ωB97M-V/SMD//B3LYP-D4 with no outer waters predicts that the uncharged aqueous species [MoO$_2$(C$_2$H$_4$NO$_2$)(C$_2$H$_5$NO$_2$)(OH)] (distorted octahedral, singlet, ligand bound by 1 amine N and 2 carboxyl O, protonated at amine N; ligand, in any protonation state: glycinate) has a smallest Mo–O_carboxyl WBI of 0.22, a Mo–O(ligand carboxyl) Wiberg bond order (max.) of 0.46, a ligand amine N–Mo Wiberg bond order of 0.27, a smallest Wiberg bond order between Mo and an oxo ligand of 1.65, a largest Wiberg bond order between Mo and an oxo ligand of 1.73 and a WBI of the Mo–O(hydroxide) bond of 0.85.
ωB97M-V/SMD//B3LYP-D4 with no outer waters predicts that [MoO$_2$(C$_3$H$_2$O$_4$)(OH)(H$_2$O)]- (solvent: water) (distorted octahedral, singlet, ligand bound by 2 carboxyl O; ligand, in any protonation state: malonate) has a smallest Mo–O_carboxyl WBI of 0.32, a Mo–O(ligand carboxyl) Wiberg bond order (max.) of 0.48, a smallest Wiberg bond order between Mo and an oxo ligand of 1.72, a largest Wiberg bond order between Mo and an oxo ligand of 1.73, a WBI of the Mo–O(hydroxide) bond of 0.78 and a Wiberg bond index (WBI) of the Mo–water bond of 0.15.
ωB97M-V/SMD//B3LYP-D4 with no outer waters gives [MoO$_3$(C$_2$H$_4$NO$_2$)(C$_2$H$_5$NO$_2$)]- (solvent: water) (distorted octahedral, singlet, ligand bound by 1 amine N and 2 carboxyl O, protonated at amine N; ligand, in any protonation state: glycinate) a smallest Mo–O_carboxyl WBI of 0.17, a Mo–O(ligand carboxyl) Wiberg bond order (max.) of 0.32, a ligand amine N–Mo Wiberg bond order of 0.27, a smallest Wiberg bond order between Mo and an oxo ligand of 1.37 and a largest Wiberg bond order between Mo and an oxo ligand of 1.58.
ωB97M-V/SMD//B3LYP-D4 with no outer waters gives [MoO$_3$(C$_2$O$_4$)]2- (solvent: water) (distorted trigonal bipyramidal, singlet, ligand bound by 2 carboxyl O; ligand, in any protonation state: oxalate) a smallest Mo–O_carboxyl WBI of 0.27, a Mo–O(ligand carboxyl) Wiberg bond order (max.) of 0.39, a smallest Wiberg bond order between Mo and an oxo ligand of 1.51 and a largest Wiberg bond order between Mo and an oxo ligand of 1.52.